Simulation summary

With r²SCAN, we obtain for Sc4BiSb2 (I-42d, No. 122) a volume of 24.2 Å³/atom.

Calculations on Sc3CoGa3 (C2/m) with r²SCAN yield a formation energy of -0.58 eV/atom.

Calculations on CuNi3O4 (Cmmm) with r2SCAN+U yield an elastic constant (C44) of 74.6 GPa, an elastic constant (C55) of 121 GPa and an elastic constant (C66) of 75.5 GPa.

Calculations on SrPtCl6 (R-3m) with r2SCAN+rVV10 yield an electron mass (in the ab plane) of 0.60 m_e and an electron mass (along c) of 0.38 m_e.